Calculated properties

formula	case	theory	remark	result
bare Nb(110)	ordered monolayer of the thiol C8H18S (R-SH → RS* + ½ H2, R = octyl), 3.72 molecules per nm², 2 per cell	r2SCAN+rVV10 on rev-vdW-DF2 geometries	not checked against measurements	reaction energy per molecule (from the uncoated surface and the gas, negative if favourable) -3.57 eV; work function of the uncoated surface 4.68 eV
bare Ru(0001) substrate	ordered monolayer of the amine C18H39N (R-NH2 → RNH2*, R = octadecyl), molecular coverage 5.29 nm⁻², 1 per periodic cell	optB88-vdW on rev-vdW-DF2 geometries	not checked against measurements	reaction energy per molecule (from the uncoated surface and the gas, negative if favourable) -2.97 eV
clean (100) facet of TiN	ordered monolayer of the phosphonic acid C7H9O3P (R-PO(OH)2 → RPO3H* + ½ H2, R = benzyl), molecular coverage 4.48 nm⁻², 2 per periodic cell	optB88-vdW on rev-vdW-DF2 geometries	not checked against measurements	reaction energy per molecule (from the uncoated surface and the gas, negative if favourable) -3.75 eV
bare Ta(110)	ordered monolayer of the phosphonic acid C12H11O3P (R-PO(OH)2 → RPO3H* + ½ H2, R = biphenyl-4-yl), 3.72 molecules per nm², 2 per cell	rev-vdW-DF2	not checked against measurements	reaction energy per molecule (from the uncoated surface and the gas, negative if favourable) -3.60 eV; reaction energy per area (from the uncoated surface and the gas, negative if favourable) -13.4 eV/nm²; work function of the uncoated surface 4.99 eV